Calculated properties

- (10-11)-oriented BaAl2Ti2O8 surface [P-3], 4.1-Å-thick slab: r2SCAN ionization potential 6.70 eV
- SrMnAsO6 [P312], neutral vacancy on the O sublattice (V_{O}), supercell size: 27 atoms, reference: pure elements: AM05 (remark: doubtful: it includes the strain energy of another functional's geometry) defect formation energy 0.95 eV
- HgZn2S2Te [P3m1], Se substituting for Te (next to 4 Zn), 1 in 8: PBEsol substitution energy -0.71 eV
- ZnN6 [C2]: SCAN+rVV10 calculated widest gap near the Fermi level 3.886 eV, calculated gap between filled and empty levels 3.886 eV
- A15 niobium-tin [Pm-3n], Ta incorporated on the Nb sublattice (Ta_{Nb}), 1/24 substitution: PBEsol (remark: doubtful: the cells may differ in a second way, such as a distortion that only some of them made, so their differences needn't come from the stated change) substitution energy 0.14 eV
- NbW2Mo8 [C2/m], (100) surface, 11.2 Å film: r2SCAN surface energy 3.70 J/m²
- Pd7Sn7Pb [Pm]: PBEsol calculated band gap 0.00 eV
- Ag2Cu [P4/mmm], neutral vacancy on the Cu sublattice (V_{Cu}), 24 atoms/cell: PBEsol density of states within about 0.4 eV of the Fermi level 0.288 states/eV per atom
- Fr2CoF6 [Fm-3m]: r2SCAN largest spin moment on one atom 3.447 μB
- CoPtNi3Al3 [Pm], neutral Al vacancy (site 2 of 3), 24-atom cell, from the pure elements: AM05 (remark: doubtful: it includes the strain energy of another functional's geometry) defect formation energy 3.29 eV
- CaTlBr3 [P21/m], sheet, 2 layers thick: r2SCAN (remark: doubtful) mean electron mass 0.89 electron masses
- (100)-oriented MgHg2Zn2Te5 surface [Imm2], 4.4-Å-thick slab: r2SCAN electron affinity 3.45 eV